Simulation summary

| compound | space group | system | expt. | theory | remark | result |
|---|---|---|---|---|---|---|
| Al2NP | R3m | +0.5% uniaxial strain along [1-100] | - | DFT (PBEsol) | - | total energy per atom referenced to zero strain 0.089 meV/atom; σ (uniaxial, tension positive) 0.444 GPa |
| TaNbO5 | P1 | ordered, space group P1, 33% unlike pairs | - | rSCAN | doubtful: it includes the strain energy of another functional's geometry | formation energy -2.92 eV atom⁻¹ |
| HfSnO4 | P-4m2 | 5 GPa | - | DFT (PBEsol) | - | computed minimum direct band gap 2.164 eV |
| Co4GePt | P-6m2 | - | - | DFT (PBE) | - | mean density of states in a window of roughly ±0.2 eV centred on EF 1.198 states/eV per atom; degree of spin polarisation around EF -56.52 %; maximum atom-resolved spin moment 1.710 Bohr magnetons |
| Ga3P2As | Imm2 | - | - | DFT-LDA | - | formation energy -0.36 eV atom⁻¹ |
| GaAl3As4 | Cm | - | - | DFT-LDA | without LO-TO splitting | highest optical phonon frequency at Γ 380 cm^-1 |
| InSe | Pnnm | relaxed from the Pnnm structure | InSe (phase not stated): formation enthalpy = -28.2 kcal/mol (298 K, combustion calorimetry) | MACE-MPA-0 (machine-learned potential) | doubtful: it relaxed to a cell whose proportions differ from the given one's by over 8% | formation energy -0.48 eV atom⁻¹ |
| Ga4AlP5 | Cm | - | - | DFT (PBE) | - | volume 20.9 Å^3/atom |